formula  symmetry  case  method  calculated smallest direct gap [eV]
(100) tetragonal Ba$_{2}$HfSe$_{4}$ surface  No. 139  12.8 Å film  DFT (PBEsol)  0.889